Calculated properties

When a Ti atom (bonded to 1 O at 1.95 Å, 4 N at 2.04 to 2.26 Å and 1 C at 2.08 Å; bonded to the added C; in the electrode's outer plane) at C on N's site (in the electrode's outer plane) in a stack of monoclinic HfO2(010) between TiN(001) electrodes with 3.7 more O per nm² is calculated with r²SCAN ΔSCF (remark: atoms' shifts narrowly missed their lab check; one small model of the interface), the Ti 2p chemical shift relative to the same atom in the absence of the defect is -0.11 eV.